Simulation summary

## ZrTa2 (Fd-3m), neutral Zr-on-Ta antisite defect, 24-atom cell, Zr-rich
PET-OMat-S (machine-learned potential) results
defect formation enthalpy ΔH_f: 0.61 eV

## SrMgCu2Si2 (P-3m1), neutral Cu-on-Si antisite defect, 24-atom cell, from the pure elements
hybrid DFT (HSE06) results
remark: doubtful: it includes the strain energy of another functional's geometry
defect formation enthalpy ΔH_f: 0.47 eV

## SrCu3 (C2/m), neutral N interstitial, 36-atom cell, Sr-rich
DFT (PBEsol) results
defect formation enthalpy ΔH_f: -0.36 eV

## Ca3ZnAl3Ge2 (P-62m), neutral Ca vacancy, 27-atom cell, from the pure elements
WC results
remark: doubtful: it includes the strain energy of another functional's geometry
defect formation enthalpy ΔH_f: 2.73 eV

## InGa6AsSb6 (P1), neutral Sb-site vacancy (site 2 of 6), 42-atom cell, from the pure elements
DFT (PBEsol) results
defect formation enthalpy ΔH_f: 1.98 eV

## HfTi2SiO8 (P2/m), neutral O-site vacancy (next to 2 Hf and 1 Ti), 48-atom cell, from the pure elements
r2SCAN+rVV10 results
defect formation enthalpy ΔH_f: 6.38 eV

## Ca5Ag (C2/m), neutral Ca-site vacancy (12-fold site), 36-atom cell, Ca-rich
PET-MAD-S 1.6 (machine-learned potential) results
defect formation enthalpy ΔH_f: 1.02 eV

## ordered Ga0.75Al0.25As (R3m), neutral As-site vacancy (site 7 of 8), 48-atom cell, from the pure elements
r2SCAN+D4 results
remark: doubtful: it includes the strain energy of another functional's geometry
defect formation enthalpy ΔH_f: 3.91 eV